Computed values

With vdW-DF3-opt1, we obtain for Al2GaZr (I4/mmm, tetragonal) an average DOS within approximately ±0.2 eV of the Fermi level of 0.309 states/eV per atom, an average electron speed at the Fermi level of 6.709 10⁵ m/s, a GH of 80.92 GPa, a Young's modulus E in the Hill approximation of 193.9 GPa, a single-crystal elastic constant C11 of 190.1 GPa and a single-crystal elastic constant C12 of 103.6 GPa. With r2SCAN, we obtain for MoNbW2 (F-43m, cubic) (remark: doubtful) an average DOS within approximately ±0.2 eV of the Fermi level of 0.392 states/eV per atom. With HSE12s, we obtain for Pt2AgB (P-3m1) (remark: doubtful: it relaxed to a cell whose proportions differ from the given one's by over 8%) an average DOS within approximately ±0.2 eV of the Fermi level of 0.224 states/eV per atom and an average electron speed at the Fermi level of 7.766 10⁵ m/s. With AM05, we obtain for As2NbP2W (Cm, monoclinic) an average DOS within approximately ±0.2 eV of the Fermi level of 0.434 states/eV per atom. With HSE06, we obtain for AlNi2Ta (Fm-3m, cubic) an average DOS within approximately ±0.2 eV of the Fermi level of 0.356 states/eV per atom and an average electron speed at the Fermi level of 5.204 10⁵ m/s. Calculations on CaMgIn (P4/nmm) (at 2 GPa) with HSE06 yield an average DOS within approximately ±0.2 eV of the Fermi level of 0.411 states/eV per atom. With r2SCAN, we obtain for Hg2Mn2STe3 (R3m, rhombohedral) an average DOS within approximately ±0.2 eV of the Fermi level of 0.059 states/eV per atom, a spin polarization ratio near the Fermi energy of 52.13 % and a highest spin moment of any atom of 4.544 μB. Calculations on IrSi2 (I4/mcm) with r²SCAN+rVV10 yield an average DOS within approximately ±0.2 eV of the Fermi level of 0.270 states/eV per atom. Calculations on Sc2NiAs (Amm2) (-3% biaxial strain in the (001) plane, other dimensions held) with LDA yield an average DOS within approximately ±0.2 eV of the Fermi level of 0.672 states/eV per atom and an average electron speed at the Fermi level of 2.617 10⁵ m/s. With SCAN, we obtain for BaNbO6SrTi (F-43m, cubic) an average DOS within approximately ±0.2 eV of the Fermi level of 0.216 states/eV per atom. Calculations on La3OSn (Pm-3m, cubic) (-0.8% isotropic strain within the (001) plane) with PBEsol yield an average DOS within approximately ±0.2 eV of the Fermi level of 0.947 states/eV per atom, a total energy per atom referenced to zero strain of 1.605 meV/atom and a ⟨σ∥⟩ (tension positive) of -1.325 GPa. Calculations on BCRhY (P4/nmm, tetragonal) with PBEsol yield an average DOS within approximately ±0.2 eV of the Fermi level of 0.404 states/eV per atom, a GH of 77.37 GPa, a Young's modulus E in the Hill approximation of 203.4 GPa, a single-crystal elastic constant C11 of 269.8 GPa, a single-crystal elastic constant C12 of 146.6 GPa and a single-crystal elastic constant C13 of 119.7 GPa.